DFT results

the study of adsorption in HSE06+D4 (starting from r²SCAN's structures) gives a TiNb4C4(001) slab (I4/m) an adsorption energy of H by HSE06+D4 of -0.98 eV.